Calculated properties

When FeNi₂Ir in I4̄m2, no. 119 is calculated with r2SCAN, the formation energy from the elements is -0.08 eV/atom. We ran r2SCAN on Na₂In(CO₃)(PO₄) in P2₁/m, no. 11 and found that its nearest-neighbour C–O distance is 1.25 angstrom, its nearest-neighbour P–O distance is 1.53 angstrom, its nearest-neighbour In–O distance is 2.12 angstrom and its nearest-neighbour Na–O distance is 2.24 angstrom. We ran r2SCAN on MgRuGa in Amm2, no. 38 and found that its modulus of rigidity (G) is 71.6 GPa, its elastic modulus is 182 GPa, its Poisson's ratio σ is 0.27, its calculated density is 7.31 g/cm^3, its bulk modulus is 134 GPa and its universal anisotropy is 0.44. When PdPTe in Pbcn is calculated with r²SCAN+rVV10, the effective hole mass parallel to a is 0.30 m_e, the effective mass of holes in the b direction is 3.8 m_e and the effective mass of holes in the c direction is 4.5 m_e. When LiPd2AgH2 in Cmmm is calculated with r2SCAN, the interband part of Im ε(ω) at a photon energy of 0.5 eV is 14, the interband part of Im ε(ω) at a photon energy of 0.75 eV is 4.0, the interband part of Im ε(ω) at a photon energy of 1 eV is 1.6, the interband part of Im ε(ω) at a photon energy of 1.25 eV is 1.5, the interband part of Im ε(ω) at a photon energy of 1.5 eV is 5.1 and the interband part of Im ε(ω) at a photon energy of 2 eV is 12. When CaPt₆Al₁₂ in R3̄m, no. 166 is calculated with r2SCAN, the ρλ along the worst axis is 73.7 ×10⁻¹⁶ Ω m². We ran HSE06 on Ti₁₁O₁₈ in P1, no. 1 and found that its largest sphere-integrated Ti moment magnitude is 0.65 Bohr magnetons. We ran r2SCAN on Rh₂SnTe in P2₁/c, no. 14 and found that its Rh 4d PDOS per atom integrated over occupied states is 8.4, its Rh 4d-band center vs. E_F (occupied states) is -2.81 eV, its Sn 5s PDOS per atom integrated over occupied states is 1.4, its Sn 5s-band center vs. E_F (occupied states) is -8.10 eV, its Sn 5p PDOS per atom integrated over occupied states is 2.5 and its Sn 5p-band center vs. E_F (occupied states) is -3.76 eV. When ScZrRuZn in F-43m is calculated with r2SCAN, the DOS at the Fermi level is 0.69 per eV per atom. We ran r2SCAN on CaF2-type PtAl₂ and found that its optical reflectivity R at 450 nm is 59 %, its optical reflectivity R at 550 nm is 84 %, its optical reflectivity R at 633 nm is 88 % and its optical reflectivity R at 650 nm is 88 %. We ran r2SCAN on Ce₃W₂N₆ in I4/mmm, no. 139 and found that its cell volume per atom is 13.9 Å³/atom. We ran r2SCAN on Ba3Te4O11 in P-1 and found that its stiffness matrix element C44 is 19.5 GPa, its stiffness matrix element C55 is 13.5 GPa, its stiffness matrix element C66 is 20.0 GPa, its stiffness matrix element C14 is 3.0 GPa, its stiffness matrix element C15 is 1.0 GPa and its stiffness matrix element C16 is -8.3 GPa.